{"formula": "Bi4Sn4Ba3", "sg": "Immm", "xc": "r²SCAN+rVV10", "mean Bader charge (Ba) [e]": 1.30, "mean Bader charge (Sn) [e]": -0.30, "mean Bader charge (Bi) [e]": -0.67}
{"formula": "InAgLa2", "sg": "Fm-3m", "xc": "r²SCAN", "mean field temperature [K]": 39, "Curie Weiss temperature [K]": 39, "magnon bandwidth [meV]": 203}
{"formula": "RhCuGa6", "sg": "Cmmm", "xc": "r²SCAN", "plasma frequency [eV]": 6.16, "rms Fermi velocity [×10⁵ m/s]": 8.01, "resistivity times mean free path [×10⁻¹⁶ Ω m²]": 11.0, "lowest plasma frequency [eV]": 4.87, "highest plasma frequency [eV]": 7.07, "resistivity times mean free path along best axis [×10⁻¹⁶ Ω m²]": 8.89}
{"formula": "V3Si2O9H4", "sg": "P31m", "xc": "r²SCAN+U+rVV10", "hole mass (in the ab plane) [m_e]": 2.9}
{"formula": "HfMnAu4", "sg": "C2/m", "xc": "r²SCAN", "resistivity times mean free path along worst axis [×10⁻¹⁶ Ω m²]": 27.6, "spin polarisation of current [%]": 24}
{"formula": "SrPt2In", "sg": "Pmma", "xc": "r²SCAN", "electrons per atom (filled shells, Pt 5d)": 9.1, "band centre from the Fermi level (filled shells, Pt 5d) [eV]": -3.00, "electrons per atom (filled shells, In 5s)": 1.4, "band centre from the Fermi level (filled shells, In 5s) [eV]": -5.54, "electrons per atom (filled shells, In 5p)": 2.3, "band centre from the Fermi level (filled shells, In 5p) [eV]": -2.51}
{"formula": "SrAg2AlS4", "sg": "I222", "xc": "r²SCAN", "mean Bader basin volume (Ag) [Å³]": 19.8, "mean Bader basin volume (Sr) [Å³]": 18.8, "mean Bader basin volume (Al) [Å³]": 5.0, "mean Bader basin volume (S) [Å³]": 27.5}
{"formula": "Cr2AlTl3Se6", "sg": "C2/m", "xc": "r²SCAN", "resistivity times mean free path along worst axis [×10⁻¹⁶ Ω m²]": 877, "spin polarisation of current [%]": 66}
{"formula": "C4H16ClI5N8S4", "sg": "P21/c", "xc": "r²SCAN+rVV10", "energy above hull [meV/atom]": 88, "cohesive energy [eV/atom]": 3.62, "density [g/cm³]": 2.67, "formation energy with spin-orbit coupling [eV/atom]": -0.265}
{"formula": "LiSiF5", "sg": "C2/c", "xc": "r²SCAN", "mean Bader charge (Li) [e]": 0.92, "mean Bader charge (Si) [e]": 3.42, "mean Bader charge (F) [e]": -0.87}
{"formula": "AlRhTi", "sg": "P-62m", "xc": "r²SCAN", "formation energy [eV/atom]": -0.84}
{"formula": "In5Mg12Ba2", "sg": "R-3m", "xc": "r²SCAN", "interband ε2 (3 eV)": 7.8, "interband ε2 (5 eV)": 1.9}
{"formula": "Bi8InSr4", "sg": "Pmm2", "xc": "r²SCAN+rVV10", "nearest neighbours (In–Bi) [Å]": 2.97, "nearest neighbours (Bi–Bi) [Å]": 3.18, "nearest neighbours (Sr–Bi) [Å]": 3.41, "nearest neighbours (Sr–In) [Å]": 3.67}
{"formula": "V2In2O7", "sg": "Fd-3m", "xc": "r²SCAN+U", "gap slope with pressure [meV/GPa]": -1.8, "calculated gap slope with log volume [eV]": 0.40, "calculated least direct gap slope with log volume [eV]": -0.08, "log moment slope with log volume": 0.50, "hydrostatic bulk modulus [GPa]": 217}
{"formula": "Cu3FeCmTi3O12", "sg": "R-3", "xc": "r²SCAN+U", "mean Bader charge (Cu) [e]": 1.22, "mean Bader charge (Fe) [e]": 1.95, "mean Bader charge (Cm) [e]": 2.13, "mean Bader charge (Ti) [e]": 2.39, "mean Bader charge (O) [e]": -1.24}
{"formula": "KSmSe4", "sg": "P4/nbm", "xc": "r²SCAN+rVV10", "nearest neighbours (Se–Se) [Å]": 2.40, "nearest neighbours (Sm–Se) [Å]": 3.02, "nearest neighbours (K–Se) [Å]": 3.39}